Simulation summary

orthorhombic SrGeOSe2(100) surface (P2_12_12_1, orthorhombic), 7.0 Å thick film | GGA-PBEsol | electron affinity 3.3 eV
monoclinic Ta3RuSe8 (Cm, monoclinic), I incorporated on the Se sublattice (ISe) (site 2 of 4), 1/16 substitution | rVV10 (remark: doubtful: it relaxed to a cell whose proportions differ from the given one's by over 8%) | density of states within about 0.4 eV of the Fermi level 0.384 states/eV per atom
rhombohedral CaZnSbH(11-20) surface (R3m, rhombohedral), 8.6 Å thick film | GGA-PBEsol | electron affinity 3.2 eV
rhombohedral LaAu4AgGa2 (R-3m, rhombohedral) | r²SCAN | density of states within about 0.2 eV of the Fermi level 0.337 states/eV per atom
hexagonal Y3NiGa3Si2 (P-62m, hexagonal) | PET-OMat-S (machine-learned potential) | lowest optical phonon at the zone centre (negative if imaginary) 112.6 cm⁻¹
monoclinic In4BSb5 (Cm, monoclinic), Cd incorporated on the In sublattice (CdIn) (site 1 of 2), 1/12 substitution | r2SCAN+rVV10 | substitution energy 0.5 eV
rhombohedral ordered W1.5Mo1.5Al(10-10) surface (R32, rhombohedral), 8.1 Å thick film | GGA-PBEsol | calculated band gap 0.0 eV
tetragonal ordered Mg0.75Zn0.25Au(110) surface (P4/mmm, tetragonal), 9.2 Å thick film | r²SCAN | mean distance to the nearest neighbour 2.752 Å | distance between the film's outermost nuclei 7.054 Å | shortest distance between two atoms 2.703 Å
NaCl-type mercury polonide | HISS | density of states within about 0.4 eV of the Fermi level 0.443 states/eV per atom
Sr3AsBi (Pmmn) | r2SCAN-L | mean electron effective mass 0.15 m_e
TaRuFeAl (F-43m), neutral Fe vacancy, 32-atom cell | r2SCAN+rVV10 (remark: doubtful: the moment doesn't fit the electron count, so bands are partly filled on this k-mesh) | calculated widest gap near the Fermi level 0.367 eV | calculated gap between filled and empty levels 0.000 eV
orthorhombic Pt6AuCu5 (Immm, orthorhombic) | BEEF-vdW | density of states within about 0.4 eV of the Fermi level 1.000 states/eV per atom
Y3InS (Cmcm), Se substituting for S, 1 in 6 | GGA-PBEsol | substitution energy 0.9 eV
rhombohedral K2Na2HgAs2 (R-3m, rhombohedral) | PET-MAD-S 1.6 (machine-learned potential) | lowest optical phonon at the zone centre (negative if imaginary) 28.63 cm⁻¹
monoclinic ordered Sn0.1Si0.9 (Cm, monoclinic), Ge incorporated on the Si sublattice (GeSi) (site 1 of 5), 1/27 substitution | r²SCAN | lattice constant a 6.805 Å | lattice constant b 19.66 Å | lattice constant c 3.924 Å | mean distance from the doped site to its 4 nearest neighbours 2.410 Å | change in volume per atom 0.370 %
rhombohedral Cu4GaTe5 (R3m, rhombohedral) | PET-OMAD-S (machine-learned potential) (remark: without LO-TO splitting) | highest zone-center phonon frequency 235 cm-1
cubic Pt3Al (Pm-3m, cubic) | EAM (force field) | longitudinal speed of sound in a polycrystal 4.390 km/s | transverse speed of sound in a polycrystal 1.896 km/s | elastic Debye temperature 258.5 K
NiAuSn6 (C2/m), As substituting for Sn (site 3 of 4), 1 in 24 | r2SCAN+rVV10+SOC (remark: doubtful: it includes the strain energy of another functional's geometry) | substitution energy -0.1 eV
MnPt3 (P63/mmc), (0001) surface, 6.7 Å film | GAM | work function 5.0 eV
tetragonal La2Zn2AsSbO2 (P4mm, tetragonal), Al incorporated on the Zn sublattice (AlZn), 1/8 substitution | HSE06 (remark: doubtful: it includes the strain energy of another functional's geometry) | substitution energy 0.7 eV
tetragonal ordered Ta0.8Nb0.2Ir (P4/mmm, tetragonal), Sc incorporated on the Ta sublattice (ScTa) (site 2 of 2), 1/16 substitution | SG4 (remark: doubtful: it includes the strain energy of another functional's geometry) | substitution energy 0.1 eV
trigonal Nb5WC3 (P3m1, trigonal) | r2SCAN+SOC | density of states within about 0.4 eV of the Fermi level 0.387 states/eV per atom
trigonal SrRh2O6(11-20) surface (P-31m, trigonal), 5.2 Å thick film | PBEsol+DMFT | largest lasting moment of a d shell in the paramagnet 0.007 μB | largest instantaneous moment of a d shell 1.367 μB
beta-cobalt monoaluminide, Hf incorporated on the Al sublattice (HfAl), 12.5% Hf doping | HSE06 (remark: doubtful) | net spin moment of the cell 4.36 μB